Calculated properties

crystal; symmetry; system; theory; remark; result
(100)-oriented SrCuRhSb2 surface; P4/nmm; d_slab = 4.5 Å; r2SCAN meta-GGA; -; "⟨dNN⟩ 2.679 Å; distance between the top and bottom atomic planes of the slab 3.374 Å; minimum nearest-neighbour distance 2.564 Å"
Be2Sn2PAs3; C2; -; DFT (PBEsol); -; V/N 21.3 Å³ per atom
(101)-oriented Hf5Fe4Al surface; P4/mmm; d_slab = 12.2 Å; r2SCAN meta-GGA; doubtful; E_vac − EF 3.84 eV
Pb4O2SBr2; C2/m; two-dimensional structure, 2 layers thick; vdW-DF-cx; -; E_vac − E_CBM 3.68 eV
(101)-oriented V2MoO6 surface; P42/mnm; d_slab = 8.1 Å; HISS; doubtful: it includes the strain energy of another functional's geometry; specific surface energy 0.63 J m-2
(10-10)-oriented YbFe2 surface; P63/mmc; d_slab = 8.6 Å; optPBE-vdW; 4f moments left out; "DOS within ~0.2 eV of EF 1.238 states/eV per atom; electron spin polarization in an energy window around EF -23.82 %; largest single-site spin moment (m_max) 2.354 μ_B"
(010)-oriented Fe2Nb2O7 surface; C2/m; d_slab = 8.1 Å; HSE06 hybrid DFT; doubtful: this k-mesh is coarse for a metal; E_vac − E_CBM 3.31 eV
MnFe2; Fmmm; -; DFT (PBEsol); -; "a 2.760 Å; unit-cell parameter b 3.914 Å; c-axis lattice parameter 11.90 Å; density 8.610 g/cm³; ⟨dNN⟩ 2.394 Å; minimum nearest-neighbour distance 2.394 Å"